Calculated properties

[HSE06 hybrid DFT] Ag2 Br4 Ga1 I4 In1 (P1) (remark: doubtful: it includes the strain energy of another functional's geometry): mixing enthalpy with respect to P1 AgGaBr2I2 and P1 AgInBr2I2 = 0.482 meV/atom